First-principles data

PBEsol run on SrLaPd6Au4 (Immm, No. 71) (remark: without LO-TO splitting) finished: highest optical phonon frequency at Γ = 240 cm^-1
LDA run on sulfur (S) (P3_221, No. 154), +2.4% shear strain between [1-100] and [11-20] finished: elastic strain energy = 0.295 meV atom⁻¹, stress in shear = 0.195 GPa
HSE06 run on Sr2Y (R-3m, No. 166) finished: average volume per atom = 46.6 A^3/atom
HSE06 run on Ag2Al2SSe3 (C2) finished: theoretical band gap = 2.51 eV